Hg2TeS [P-4m2] by HSE06 (remark: doubtful: it includes the strain energy of another functional's geometry) => excess enthalpy over a mechanical mixture of F-43m HgTe and F-43m HgS 32.86 meV/atom
Hg4Te3S [P-43m] by HSE06 (remark: doubtful: it includes the strain energy of another functional's geometry) => excess enthalpy over a mechanical mixture of F-43m HgTe and F-43m HgS 24.14 meV/atom